Simulation summary

With DFT-r2SCAN, we obtain for HfZrS2Te2 [P-3m1] (+1% biaxial strain in the (0001) plane) a mean density of states in a window of roughly ±0.2 eV centred on E<sub>F</sub> of 0.267 states/eV per atom.
Calculations on InSc<sub>3</sub>O [Pm-3m, no. 221] with DFT-PBEsol yield an E<sub>form</sub> of -1.59 eV per atom.
Calculations on Ag<sub>2</sub>PtPdSr<sub>2</sub>Ge<sub>4</sub> [C222, no. 21] with DFT-PBEsol yield a mean density of states in a window of roughly ±0.4 eV centred on E<sub>F</sub> of 0.455 states/eV per atom, a shear modulus (VRH average) of 32.40 GPa, a Young's modulus E in the Hill approximation of 86.16 GPa, a largest normal-mode wavenumber at the simulation cell's Brillouin-zone center of 209.9 1/cm, a mixing energy relative to SrPdAgGe<sub>2</sub> and SrPtAgGe<sub>2</sub> in the I-4m2 structure of -1.557 meV per atom and a ν (Hill average) of 0.330.
With DFT-r2SCAN, we obtain for Cr7Al2 [P-3m1] a volume of 11.9 Å3/atom.